First-principles data

Task: estimate the DFT-r2SCAN result for germanium ditelluride (P-3m1).
Answer: volume 27.6 A^3/atom

Q: What does evGW@r2SCAN give for Sr5MgSeS5 (Cm)?
A: The calculated band-gap energy is 4.33 eV.

Q: What does PET-MAD-S 1.6 (machine-learned potential) give for cubic perovskite strontium metasilicate (uniaxial [110] strain of -2.4%, laterally clamped)?
A: The E_strain is 8.991 meV atom⁻¹ and the uniaxial stress (tension positive) is -12.52 GPa.

Q: What does PET-MAD-S 1.6 (machine-learned potential) give for Sn2GeSTe2 (P3m1) (pressure: 4 GPa)?
A: The volume is 26.1 A^3/atom.

Task: estimate the DFT-PBEsol result for the Ta-Nb-V compound TaNbV3 (Cm).
Answer: average DOS within approximately ±0.2 eV of the Fermi level 1.533 states/eV per atom

Q: What does PET-MAD-S 1.6 (machine-learned potential) give for mercury thallium chloride (HgTl2Cl2) (I4/mmm)?
A: The volume is 36.7 A^3/atom.

Q: What does rev-vdW-DF2 give for cadmium tin selenide (CdSnSe2) (C2/m)?
A: The average DOS within approximately ±0.4 eV of the Fermi level is 0.184 states/eV per atom.

Task: estimate the DFT (LDA) result for CsNaOsO4 (I-4).
Answer: calculated minimum direct band gap 1.125 eV

Q: What does revTPSS give for the Sc-V compound ScV5 (Cmmm)?
A: The average DOS within approximately ±0.2 eV of the Fermi level is 1.560 states/eV per atom.

Q: What does DFT-HSE06 give for the V-Mn-Fe-Sn compound VMnFeSn (F-43m) (remark: without LO-TO splitting)?
A: The highest optical phonon frequency at Γ is 312 cm⁻¹.

Task: estimate the PBEsol+DMFT result for zirconium niobium tungsten sulfide (ZrNb2WS8) (P3m1).
Answer: maximum PM-phase persistent d-shell moment 0.263 μ_B, instantaneous d-shell moment (maximum over sites) 1.692 μ_B and quasiparticle mass enhancement 1/Z 1.165

Task: estimate the DFT-PBEsol result for ordered Cs0.5Na0.5MgP (P4mm) (remark: without LO-TO splitting).
Answer: highest optical phonon frequency at Γ 345 cm⁻¹